Simulation summary

compound  symmetry  method  computed band gap [eV]
ZrIrAl  Pnma  hybrid DFT (HSE06)  0.00
BiH2LiO4  Pm  hybrid DFT (HSE06)  2.64
GeSe4Sn3  Pmc21  HSEsol  0.94
Co3Cu2Hf3Sb3Sc2Sn2  Imm2  r2SCANh  0.81
CaGe2Rh3  Imma  DFT (r2SCAN)  0.00
CrCsGeS3Se  R-3  hybrid DFT (HSE06)  2.39
Li2Mg3SnP4  I-42m  hybrid DFT (HSE06)  2.30
BaSr2Mg2Cu2As2P2  P-31m  hybrid DFT (HSE06)  1.15